1. orthorhombic MoTa3 (space group Immm): DFT (r2SCAN) unscreened Drude plasma energy 6.58 eV, minimum Drude plasma frequency over polarization directions 5.34 eV, energy of the lowest plasmon mode 14.52 eV, LSPR quality factor −ε′/ε″ (λ = 633 nm) 0.09, fraction of incident sunlight absorbed by an opaque specimen 36 %, visible light transmission (VLT) through a 10 nm film 24 %
2. Ta4InSiC2 (space group P-6m2): DFT (r2SCAN) unscreened Drude plasma energy 3.82 eV, minimum Drude plasma frequency over polarization directions 2.38 eV, energy of the lowest plasmon mode 20.72 eV, fraction of incident sunlight absorbed by an opaque specimen 45 %, visible light transmission (VLT) through a 10 nm film 25 %, energy width ΔE of the hyperbolic window 0.00 eV
3. orthorhombic La3Ni4Sn4 (space group Immm): DFT (r2SCAN) unscreened Drude plasma energy 3.01 eV, minimum Drude plasma frequency over polarization directions 2.30 eV, energy of the lowest plasmon mode 13.04 eV, fraction of incident sunlight absorbed by an opaque specimen 49 %, visible light transmission (VLT) through a 10 nm film 37 %, energy width ΔE of the hyperbolic window 0.00 eV
4. Ca2HfPt4Si3 (space group P-4m2): DFT (r2SCAN) unscreened Drude plasma energy 3.48 eV, minimum Drude plasma frequency over polarization directions 2.68 eV, energy of the lowest plasmon mode 15.64 eV, LSPR quality factor −ε′/ε″ (λ = 633 nm) 0.00, fraction of incident sunlight absorbed by an opaque specimen 46 %, visible light transmission (VLT) through a 10 nm film 39 %
5. rhombohedral Al7Ca3Cu2 (space group R-3m): DFT (r2SCAN) unscreened Drude plasma energy 4.72 eV, minimum Drude plasma frequency over polarization directions 3.55 eV, energy of the lowest plasmon mode 13.68 eV, LSPR quality factor −ε′/ε″ (λ = 633 nm) 0.32, fraction of incident sunlight absorbed by an opaque specimen 35 %, visible light transmission (VLT) through a 10 nm film 21 %
6. Hf2FeAl (space group P4/mmm): DFT (r2SCAN) unscreened Drude plasma energy 2.90 eV, minimum Drude plasma frequency over polarization directions 2.09 eV, energy of the lowest plasmon mode 17.19 eV, fraction of incident sunlight absorbed by an opaque specimen 46 %, visible light transmission (VLT) through a 10 nm film 18 %, energy width ΔE of the hyperbolic window 0.00 eV
7. tetragonal Co4MgSc5 (space group P4/mmm): DFT (r2SCAN) unscreened Drude plasma energy 3.80 eV, minimum Drude plasma frequency over polarization directions 3.27 eV, energy of the lowest plasmon mode 13.23 eV, fraction of incident sunlight absorbed by an opaque specimen 48 %, visible light transmission (VLT) through a 10 nm film 27 %, energy width ΔE of the hyperbolic window 0.00 eV
8. monoclinic Au2Ba2Sn (space group C2/c): DFT (r2SCAN) unscreened Drude plasma energy 1.86 eV, minimum Drude plasma frequency over polarization directions 1.27 eV, energy of the lowest plasmon mode 9.13 eV, LSPR quality factor −ε′/ε″ (λ = 633 nm) 0.24, fraction of incident sunlight absorbed by an opaque specimen 45 %, visible light transmission (VLT) through a 10 nm film 36 %
9. orthorhombic GaPZr2 (space group Cmcm): DFT (r2SCAN) unscreened Drude plasma energy 3.49 eV, minimum Drude plasma frequency over polarization directions 3.08 eV, energy of the lowest plasmon mode 17.63 eV, fraction of incident sunlight absorbed by an opaque specimen 48 %, visible light transmission (VLT) through a 10 nm film 28 %, energy width ΔE of the hyperbolic window 0.00 eV
10. monoclinic Al2La3Si4 (space group C2/m): DFT (r2SCAN) unscreened Drude plasma energy 3.88 eV, minimum Drude plasma frequency over polarization directions 3.21 eV, energy of the lowest plasmon mode 13.89 eV, LSPR quality factor −ε′/ε″ (λ = 633 nm) 0.41, fraction of incident sunlight absorbed by an opaque specimen 41 %, visible light transmission (VLT) through a 10 nm film 36 %
11. monoclinic Bi2Sn (space group C2/m): r2SCAN+rVV10 unscreened Drude plasma energy 8.95 eV, minimum Drude plasma frequency over polarization directions 7.89 eV, energy of the lowest plasmon mode 5.12 eV, LSPR quality factor −ε′/ε″ (λ = 633 nm) 5.9, fraction of incident sunlight absorbed by an opaque specimen 5 %, visible light transmission (VLT) through a 10 nm film 23 %
12. orthorhombic RuTaZr (space group Cmcm): DFT (r2SCAN) unscreened Drude plasma energy 4.58 eV, minimum Drude plasma frequency over polarization directions 3.27 eV, energy of the lowest plasmon mode 15.31 eV, fraction of incident sunlight absorbed by an opaque specimen 41 %, visible light transmission (VLT) through a 10 nm film 13 %, energy width ΔE of the hyperbolic window 0.00 eV
13. orthorhombic BaMg2Ni (space group Cmcm): DFT (r2SCAN) unscreened Drude plasma energy 3.59 eV, minimum Drude plasma frequency over polarization directions 2.85 eV, energy of the lowest plasmon mode 9.13 eV, LSPR quality factor −ε′/ε″ (λ = 633 nm) 0.34, fraction of incident sunlight absorbed by an opaque specimen 38 %, visible light transmission (VLT) through a 10 nm film 30 %
14. orthorhombic Al4Au4Ca3 (space group Immm): DFT (r2SCAN) unscreened Drude plasma energy 4.42 eV, minimum Drude plasma frequency over polarization directions 4.00 eV, energy of the lowest plasmon mode 12.81 eV, LSPR quality factor −ε′/ε″ (λ = 633 nm) 0.49, fraction of incident sunlight absorbed by an opaque specimen 38 %, visible light transmission (VLT) through a 10 nm film 36 %
15. orthorhombic IrMg8Sn2 (space group Immm): DFT (r2SCAN) unscreened Drude plasma energy 3.86 eV, minimum Drude plasma frequency over polarization directions 3.55 eV, energy of the lowest plasmon mode 12.62 eV, fraction of incident sunlight absorbed by an opaque specimen 40 %, visible light transmission (VLT) through a 10 nm film 11 %, energy width ΔE of the hyperbolic window 0.00 eV
16. hexagonal Ag5Ba (space group P6/mmm): DFT (r2SCAN) unscreened Drude plasma energy 5.17 eV, minimum Drude plasma frequency over polarization directions 3.94 eV, energy of the lowest plasmon mode 3.36 eV, transparency bandwidth above the plasmon resonance 0.00 eV, LSPR quality factor −ε′/ε″ (λ = 633 nm) 1.3, fraction of incident sunlight absorbed by an opaque specimen 27 %
17. tetragonal In2Mg5Pd (space group I4/mmm): DFT (r2SCAN) unscreened Drude plasma energy 7.19 eV, minimum Drude plasma frequency over polarization directions 6.68 eV, energy of the lowest plasmon mode 12.06 eV, LSPR quality factor −ε′/ε″ (λ = 633 nm) 1.3, fraction of incident sunlight absorbed by an opaque specimen 19 %, visible light transmission (VLT) through a 10 nm film 20 %
18. orthorhombic IrSbSm (space group Pnma): DFT (r2SCAN) unscreened Drude plasma energy 3.51 eV, minimum Drude plasma frequency over polarization directions 2.82 eV, energy of the lowest plasmon mode 16.55 eV, fraction of incident sunlight absorbed by an opaque specimen 51 %, visible light transmission (VLT) through a 10 nm film 36 %, energy width ΔE of the hyperbolic window 0.00 eV
19. TiTa2Rh9 (space group P4/mmm): DFT (r2SCAN) unscreened Drude plasma energy 5.56 eV, minimum Drude plasma frequency over polarization directions 5.34 eV, energy of the lowest plasmon mode 9.83 eV, fraction of incident sunlight absorbed by an opaque specimen 37 %, visible light transmission (VLT) through a 10 nm film 10 %, energy width ΔE of the hyperbolic window 0.00 eV
20. orthorhombic CaPtZn3 (space group Cmcm): DFT (r2SCAN) unscreened Drude plasma energy 4.99 eV, minimum Drude plasma frequency over polarization directions 4.36 eV, energy of the lowest plasmon mode 10.72 eV, LSPR quality factor −ε′/ε″ (λ = 633 nm) 1.2, fraction of incident sunlight absorbed by an opaque specimen 25 %, visible light transmission (VLT) through a 10 nm film 30 %
21. Y5ZrP6 (space group C2/m): DFT (r2SCAN) unscreened Drude plasma energy 3.38 eV, minimum Drude plasma frequency over polarization directions 3.26 eV, energy of the lowest plasmon mode 0.92 eV, transparency bandwidth above the plasmon resonance 0.09 eV, fraction of incident sunlight absorbed by an opaque specimen 62 %, visible light transmission (VLT) through a 10 nm film 37 %
22. fcc gadolinium: DFT (r2SCAN) unscreened Drude plasma energy 2.83 eV, energy of the lowest plasmon mode 11.62 eV, fraction of incident sunlight absorbed by an opaque specimen 49 %, visible light transmission (VLT) through a 10 nm film 32 %, mean imaginary dielectric constant ε₂ due to interband transitions at wavelengths of 800 to 2500 nm 23
23. tetragonal Mg2Rh2RuSc5 (space group P4/mbm): DFT (r2SCAN) unscreened Drude plasma energy 1.89 eV, minimum Drude plasma frequency over polarization directions 1.42 eV, energy of the lowest plasmon mode 11.85 eV, LSPR quality factor −ε′/ε″ (λ = 633 nm) 0.31, fraction of incident sunlight absorbed by an opaque specimen 40 %, visible light transmission (VLT) through a 10 nm film 28 %
24. tetragonal Ba2O2SbSe2 (space group I4/mmm): DFT (r2SCAN) unscreened Drude plasma energy 2.16 eV, minimum Drude plasma frequency over polarization directions 0.39 eV, energy of the lowest plasmon mode 1.06 eV, interband threshold energy Eib 2.02 eV, transparency bandwidth above the plasmon resonance 0.95 eV, fraction of incident sunlight absorbed by an opaque specimen 75 %